Compound & Symmetry & System & Functional & Remark & Site-exchange energy for two neighboring atoms [eV] \\
\hline
hR3-calcium disilicide & - & calcium–silicon anti-site defect pair, charge: 0 & r2SCAN & ends as another defect, in which an exchanged atom lies far from the site that it was given & 4.35 \\
Ag$_{2}$In$_{2}$GeS$_{6}$ & Cc & silver–indium anti-site defect pair, charge: 0 & r2SCAN & - & 1.01 \\
ScTi$_{2}$Al$_{5}$ & I4/mmm & scandium–titanium anti-site defect pair, charge: 0 & r2SCAN & - & 0.33 \\
zinc metagermanate & Pnma & germanium–zinc anti-site defect pair, charge: 0 & r2SCAN & - & 1.17 \\
Ni4B3 & C2/c & B and Ni on each other's sites, charge: 0 & r2SCAN & - & 2.00 \\
Ba2Cu5F14 & C2/c & Ba and Cu on each other's sites, charge: 0 & r2SCAN & - & 2.41 \\
Ca$_{2}$CuZn$_{2}$P$_{3}$ & P6$_{3}$/mmc & copper–zinc anti-site defect pair, charge: 0 & r2SCAN & - & 0.47 \\
Nb$_{5}$S$_{8}$ & P312 & niobium–sulfur anti-site defect pair, charge: 0 & r²SCAN+rVV10 & - & 4.63 \\
VSiF$_{6}$ & R$\bar{3}$ & silicon–vanadium anti-site defect pair, charge: 0 & r²SCAN+U & - & 5.21 \\
paratellurite (tellurium dioxide) & - & oxygen–tellurium anti-site defect pair, charge: 0 & r2SCAN & - & 6.19 \\
Pr$_{3}$Au$_{3}$Bi$_{4}$ & I$\bar{4}$3d & gold–bismuth anti-site defect pair, charge: 0 & r²SCAN+rVV10 & - & 3.32 \\
GeAsSe & Pnna & As and Ge on each other's sites, charge: 0 & r²SCAN+rVV10 & - & 1.13 \\
Ti$_{6}$C$_{5}$ & C2/m & carbon–titanium anti-site defect pair, charge: 0 & r2SCAN & ends as another defect, in which an exchanged atom lies far from the site that it was given & 12.33 \\
delafossite PdCrO$_{2}$ & - & chromium–palladium anti-site defect pair, charge: 0 & r²SCAN+U & - & 3.73 \\
L1₁-ordered PtCu & - & copper–platinum anti-site defect pair, charge: 0 & r2SCAN & - & 0.48 \\
vanadyl molybdate & Cm & molybdenum–vanadium anti-site defect pair, charge: 0 & r²SCAN+U & - & -0.04 \\